formula; symmetry; system; method; E_vac − E_CBM [eV]
RbHgF2Br; #11; (010) facet, 7.3 Å film; PBEsol; 3.7